Computed values

According to TASK on r2SCAN geometries, GaAlAs₂ (P-4m2) containing 1.4×10²¹ S atoms/cm³ in place of 6.25% of the As atoms (atomically ordered alloy, neutral dopants on a regular lattice, r2SCAN cell of the dopant-free crystal, SOC off) (remark: not checked against measurements) has a number of free electrons per dopant atom of 1.

At the LAK on r2SCAN geometries level, F-43m CdTe containing 2.3×10²⁰ cm⁻³ of Al_Cd defects (1.56% of Cd sites) (non-SOC calculation, ordered array of charge-neutral dopants, undoped r2SCAN+rVV10 cell parameters) (remark: not checked against measurements) shows a number of free electrons per dopant atom of 1.